Ti4Mn3Cu (P4/mmm)
functional: r²SCAN
real part of the dielectric constant at a wavelength of 633 nm: 6.6
imaginary part of the dielectric function at 633 nm: 23

CaMgAg2 (No. 166)
functional: r²SCAN
Ca 3d partial density of states at the Fermi level per eV per Ca atom: 0.55
Ag 4d partial density of states at the Fermi level per eV per Ag atom: 0.028

Y2NiRhAl (No. 44)
functional: r²SCAN
mean atomic volume: 19.4 A^3/atom

Ni4Rh2Cu3 (C2/m)
functional: r²SCAN
worst-axis resistivity scaling figure of merit ρ_0 × λ: 11.2 ×10⁻¹⁶ Ω m²
transport spin polarisation: 55 %